## Ag1 Au3 Sb4 Te4 (space group Cm)
PBEsol results
average distance from Ag to its 7 nearest neighbors: 2.893 angstrom
average distance from Au to its 7 nearest neighbors: 2.888 angstrom

## silver gold tin antimonide AgAu$_{5}$Sn$_{4}$Sb$_{4}$ (space group P$\bar{1}$)
PBEsol results
average distance from Ag to its 7 nearest neighbors: 2.841 angstrom